compound	symmetry	theory	net magnetization [μ_B/atom]
KCoO2	I-42d	r2SCAN+U+rVV10	0.00